- CaAgMgSi2 in I-4m2: HSE c33 149.2 GPa, c44 54.59 GPa, VRH Poisson's ratio 0.218, longitudinal wave velocity of the polycrystalline aggregate 5.825 km/s, aggregate shear-wave velocity VS 3.499 km/s, θD from the mean sound velocity 424.8 K
- TaTiMoP3 in R3: GGA-PBEsol c33 422.0 GPa, c44 202.0 GPa, VRH Poisson's ratio 0.231, longitudinal wave velocity of the polycrystalline aggregate 6.907 km/s, aggregate shear-wave velocity VS 4.084 km/s, θD from the mean sound velocity 548.8 K